Formula & System & Functional & Remark & Result \\
\hline
In-Zn-O in the amorphous phase (In:Zn at. ratio 1:2) & O atom (neighbours Zn at 2.00 Å (which has 4 O), In at 2.08 Å (5 O), In at 2.10 Å (6 O), Zn at 2.39 Å (5 O); 2.55 Å from the defect) at an O vacancy holding two H (charge 0; as two H on metals; the missing O was bonded to 2 In and 2 Zn; nearest metals Zn at 1.9 Å, In at 2.1 Å, In at 2.2 Å, Zn at 3.0 Å and Zn at 3.3 Å) & r²SCAN & such values missed their lab check; a learned potential made the glass; the sign means little, as η is near 1 & ¹⁷O NMR quadrupolar coupling parameter C_Q -4.41 MHz; electric-field-gradient (EFG) asymmetry η 0.94 \\
amorphous InGaZnO4 of low density (5.53 g/cm³) & O atom (bonded to 2 In and 2 Zn at 1.91 to 2.29 Å), defect-free, quenched sample 1 & r²SCAN & such values missed their lab check; a learned potential made the glass & ¹⁷O NMR quadrupolar coupling parameter C_Q -1.98 MHz; electric-field-gradient (EFG) asymmetry η 0.78 \\
amorphous In-Ga-Zn oxide (In:Ga:Zn = 2:1:1) & O atom (bonded to 3 In and 1 Ga; 3.44 Å from the defect) at an O vacancy (charge 0; the missing O was bonded to 2 In and 2 Zn; nearest metals Zn at 1.6 Å, In at 1.9 Å, In at 2.2 Å, Zn at 2.4 Å and In at 3.5 Å) & r²SCAN & such values missed their lab check; a learned potential made the glass & ¹⁷O NMR quadrupolar coupling parameter C_Q -3.53 MHz; electric-field-gradient (EFG) asymmetry η 0.21 \\
amorphous Ga$_{2}$O$_{3}$ (a-Ga$_{2}$O$_{3}$) & O atom (bonded to 3 Ga; 3.08 Å from the defect) at an O vacancy holding one H (charge -1; as H on metal; the missing O was bonded to 3 Ga; nearest metals Ga at 1.8 Å, Ga at 1.9 Å, Ga at 2.4 Å, Ga at 3.3 Å and Ga at 3.6 Å) & LAK on r²SCAN geometries & such values missed their lab check; a learned potential made the glass; metals trap two of the electrons, and in HSE06 such forms are almost never as stable as charge +1 & ¹⁷O NMR quadrupolar coupling parameter C_Q 5.75 MHz \\